Computed values

formula, symmetry, case, method, remark, result
W, Im-3m, "randomly placed Cr atoms on W sites, 6.0 per 100 lattice sites", DFT-PBEsol, -, RMS atomic displacement from lattice sites 0.02 angstrom; largest principal lattice strain in any cell vs. the perfect crystal at the same volume (±2 points) 0.1 %
Si-Si bond oxidation of SiF3-SiF3 (silicon cluster model) by H2O2 in aqueous solution, -, "extra explicit H2O: 3, etchant: 1 mol/L, reaction type: multistep oxidation", r2SCAN-D4/SMD//B3LYP-D4, this method missed its lab check, "Gibbs energy of the hydrogen-transfer transition state TS5 referenced to infinitely separated reactants at 25 °C -3.1 kJ/mol; free energy of intermediate 5 (adduct) at 25 °C with respect to the separated reactants -5.9 kJ/mol; Gibbs free energy change ΔG from the free reactants to the 6th intermediate (adduct) at 25 °C -23.4 kJ/mol; Gibbs energy of the seventh transition state relative to the separated reactants (2 Si-O bonds form, Si-Si breaks, O-O breaks and H transfer, 25 °C) -42.0 kJ/mol; relative free energy of the product complex (PC) at 25 °C, with the sum of the isolated reactants set to zero -595.6 kJ/mol"
"amorphous mixed oxide of indium, gallium and zinc in the atomic proportions 1:1:4", -, "Zn atom (bonded to 4 O and 1 H; to 4 O without the defect; 1.70 Å from the defect) at an O vacancy with one H 4.2 Å away (charge -1; as H on metal; the missing O was bonded to 4 Zn; the metals nearest to the vacant site are Zn at 1.5 Å, Zn at 1.7 Å, In at 2.1 Å, Zn at 2.7 Å and Zn at 3.3 Å)", DFT-r2SCAN, "not checked against measurements; a learned potential made the glass; it may ionize in a larger cell; metals trap two of the electrons, and in HSE06 such forms are almost never as stable as charge +1; without the cell's charged background, about 0.2 eV higher per unit of positive charge; with the core hole its sign may differ", "initial-state Zn 1s core-level binding energy shift relative to the Zn average in the defect-free film -0.09 eV; initial-state contribution to the Zn 1s binding energy shift, referenced to the same atom with no defect present -0.01 eV"
Nb (niobium), "Im-3m, cubic", Ag substitutional, DFT-r2SCAN, -, Ag Bader charge -1.09 e; magnetic moment on the Ag atom 0 Bohr magnetons; defect relaxation volume -0.9 Å³; minimum Ag-Nb distance 2.91 angstrom
reaction Al(iPr-amd)* → Al* + iPr-amd* on Al-terminated Ni2Al3(10-11), -, "iPr-amd: N,N'-diisopropylacetamidinate", r2SCAN+rVV10//rev-vdW-DF2, this method puts whole depositions too far uphill, "surface reaction energy ΔE, each adsorbate in its own cell -0.72 eV"
AlN(10-10) surface with one NH2 bonded to each topmost Al atom and one H to each topmost N atom, -, "reaction N-H* + Ti(OiPr)4 → N-Ti(OiPr)3* + iPrOH (first ligand exchange), lateral cell size 0.93 nm²", HSE06-D3(BJ)//r2SCAN+rVV10, r2SCAN+rVV10 missed its lab check on barriers; crowded by its periodic images, activation energy Ea measured from the adsorbed state 0.74 eV; ΔE‡ relative to separated reactants -0.56 eV; reverse barrier from the adsorbed products 0.16 eV
monoclinic ZrO2, P21/c, "As on O's site, on the O site with 3 Zr neighbours at a mean 2.09 Å, net spin 0 μB at charge +3 and 1 μB at charge +2, in a metastable form at charge +3", DFT-r2SCAN, it has rearranged away from the named sites; one charge is never the lowest (negative U), "ΔQ (+3/+2) 4.89 amu^½ Å; max. atomic displacement, +3/+2 0.56 angstrom"
the reaction BH3* → BH2* + H* on Mo(321) precovered with 6.3 I per nm², -, 1.11 nm² cell, r2SCAN+rVV10//rev-vdW-DF2, not checked against measurements, "surface reaction energy ΔE, each adsorbate in its own cell -0.63 eV"
Mg impurity at the coincidence-matched Ir(111)/Ta(110) (bcc) heterointerface, -, "0.77 nm² of interface per solute atom, supercell with 6:5 surface cells, rotation angle 19.5°, in-plane strains in Ta of 0.8% and -1.3%", DFT-PBEsol, "the same calculation in r2SCAN missed its lab check; an idealized interface, with no sites tried inside the Ta; the conductor would break within itself first", "Δ(2γ_int) per solute atom in the Rice-Wang model, solute on the Ir fracture surface (negative = embrittling) -0.80 eV"
alpha-alumina, "R-3c, rhombohedral", "complex formed by a C substitutional on Al and a Mg substitutional on Al, charge +3, spin 3/2, about C1 symmetry, nucleus: O with 3 Al at 1.88 to 2.02 Å, with the most spin", r2SCAN on HSE06 geometries, the ground state is unsure, CQ(¹⁷O) -10.4 MHz; local spin population from Voronoi analysis 0.706 electrons
TaC, Fm-3m, "Br migration by the interstitial mechanism, at rest Br takes a site of C and pushes that atom out, at the highest saddle for diffusion in three dimensions, Br next to 4 C and 4 Ta", DFT-r2SCAN, -, Br Bader charge -0.34 e; QTAIM atomic basin volume of Br 13.2 Å³
HfO2, Pca21, "C on O's site next to a vacancy of O, charge +1, spin 1/2, on the O site with 4 Hf at a mean 2.18 Å and the O site with 4 Hf at a mean 2.18 Å, about C1 symmetry, nucleus: C with 4 Hf at 2.15 to 2.44 Å, part of the defect and with the most spin", r2SCAN on HSE06 geometries, this charge is never the stable one; the electron may be partly the host's own, local spin population from Voronoi analysis 0.685 electrons
single fluorine adatom on a bare RuAl(110) surface, -, -, transition-state theory on r2SCAN+rVV10 with rev-vdW-DF2's prefactor, this method missed its lab check on barriers; the program warned about an electronic state; the slab's magnetism may be an artefact, "k_hop,2 per path, second-easiest direction (T = 25 °C) 93 s⁻¹; k_hop,2 per path, second-easiest direction (T = 100 °C) 11000 s⁻¹; k_hop,2 per path, second-easiest direction (T = 250 °C) 2.6e+06 s⁻¹; k_hop,2 per path, second-easiest direction (T = 400 °C) 5.3e+07 s⁻¹"
F-43m AlSb containing 5.4×10²⁰ cm⁻³ of Cd_Al defects (3.12% of Al sites), -, "ordered neutral dopants, r2SCAN+rVV10 lattice parameters of the pristine host, spin-orbit coupling neglected", DFT-r2SCAN, the same calculation in HSE06 missed its lab check, calculated Δ(EC − EV) on doping for the host-like band edges -0.059 eV
bare GaAs(110), -, "surface Ga atom (bonded to 3 As, and to Cl of the adsorbate; 0.2 Å below the adsorbate-free surface's top heavy atom) beside reacted SiHCl3 (split into Cl2HSi (on As) and Cl (on Ga)), coverage 0.74 per nm²", r2SCAN ΔSCF on r2SCAN+rVV10 geometries, "its lab check passed, but had no case like this; other products may be lower", ΔBE(Ga 2p3/2) vs. the substrate peak 0.16 eV; Ga 2p3/2 initial-state shift vs. the substrate line -0.21 eV; screening component of the substrate-referenced gallium 2p3/2 binding-energy shift 0.37 eV
F_i in a-In-Ga-Zn-O (In:Ga:Zn = 2:3:1), -, "EF at the CBM, referenced to ½F2", HSE06 (relaxed in HSE06), a learned potential made the glass; not checked against measurements, site-to-site variation (standard deviation) of ΔHf for the defect with charge -1 0.28 eV
the reaction CH3CH2O* → CH3CHO* + H* on Pt(111), -, -, optB88-vdW//rev-vdW-DF2, not checked against measurements, "surface reaction energy ΔE, each adsorbate in its own cell -0.30 eV"
gas-phase conversion of Si(CH3)4 to SiI(CH3)3 via protonolysis by HI with release of CH4, -, -, ωB97X-D3(BJ), -, interatomic distance R(Si-I) of the newly created bond in the first product 2.45 angstrom; Si–I Mayer bond order in the first product (new bond) 1.06; Hirshfeld charge of Si in the first product 0.35 e; new H–C bond length in the second product 1.10 angstrom; MBO(H–C) for the new bond in the second product 1.00
amorphous GaZnO_x (Ga/Zn = 1/1), -, "O atom (neighbours Ga at 1.85 Å (which has 4 O), Zn at 1.93 Å (4 O), Zn at 2.09 Å (3 O), Zn at 2.13 Å (3 O); 3.22 Å from the defect) at an O vacancy (charge 0; the missing O was bonded to 1 Ga and 3 Zn; nearest metals Zn at 1.5 Å, Zn at 1.6 Å, Zn at 1.9 Å, Ga at 1.9 Å and Zn at 3.7 Å), 1 eV smearing, energy calibration from the experimental ZnO peak position", r2SCAN with a full core hole, such values missed their lab check; a learned potential made the glass, "X-ray absorption onset E_onset at the O K edge (0.25 Mb criterion) 532.12 eV; E_centroid (O K-edge XAS, 528–548 eV) 538.85 eV; energy position of peak 1 of 3 in the O K-edge X-ray absorption near-edge structure 534.1 eV; position of the 2nd of 3 oxygen K-edge absorption peaks 538.2 eV; E_peak (O K-edge absorption, peak 3 of 3) 542.8 eV"
the gas-phase reaction GeMe3(O2CH) → GeMe3 + O2CH, -, -, CCSD(T)//PBE0-D3(BJ), not checked against measurements; a large T1 diagnostic; the program warned about an electronic state, BDE at 298 K 451.0 kJ/mol
Ta(NMe2)5 adsorbed on bare GaN(10-10), -, "adsorbed without dissociation, 0.55/nm²", r2SCAN+rVV10, "at best metastable, as a reacted form is lower in r2SCAN+rVV10", length of the shortest adsorbate-to-surface Ta-N bond 2.21 angstrom; length of the shortest adsorbate-to-surface N-Ga bond 2.01 angstrom; largest adsorption-induced change in Ta-N bond length 0.363 angstrom; largest adsorption-induced change in C-N bond length 0.043 angstrom; largest adsorption-induced change in C-H bond length 0.013 angstrom
amorphous InZnO_x (In/Zn = 1/5), -, metal with a share of the trapped electrons at an O vacancy holding one H (charge -1; with two electrons trapped on metals), LAK on r2SCAN geometries, such values missed their lab check; a learned potential made the glass; most sites may ionize in a larger cell; some sites include a lasting rearrangement of the glass; most sites are probably less stable than at charge +1, "site-averaged magnitude of the ⁶⁷Zn NMR quadrupolar coupling C_Q (22 such Zn sites) 24.1 MHz; smallest magnitude of C_Q = e²qQ/h for ⁶⁷Zn among 22 sites where the species is Zn 11.0 MHz; maximum magnitude of the ⁶⁷Zn quadrupolar coupling constant C_Q over 22 sites where that atom is Zn 45.5 MHz; spread (1 s.d.) in the absolute value of the nuclear quadrupole coupling constant C_Q of ⁶⁷Zn among 22 sites where the atom is zinc 11.0 MHz; magnitude of the ⁶⁷Zn quadrupole coupling constant C_Q (e²qQ/h), mean of 4 sites bonded to 2 O 41.3 MHz; size of the quadrupole coupling C_Q of ⁶⁷Zn, mean over the 4 sites where it's bonded to 2 O and 1 H 27.3 MHz"
pristine InP (110) facet, -, "O atom (bonded to P and In of the surface) of reacted RuO4 (split into O3Ru (on In and P) and O (on In and P)), θ = 0.68 nm⁻²", PBEsol ΔSCF on r2SCAN+rVV10 geometries, not checked against measurements; other products may be lower, ΔBE(O 1s) vs. O bonded to Ru in RuO4(g) -3.15 eV
perovskite SrTiO3 with 2 Nd for Sr and 2 Al for Ti in 8 formula units, -, "one quasi-random cell, stress-free, space group Cm", DFT-PBEsol, not checked against measurements, "minimum Γ-point optical phonon wavenumber (40-atom cell, without LO/TO splitting) 51 1/cm; ω_max(Γ) (optical modes, 40-atom cell, no LO-TO splitting) 808 1/cm"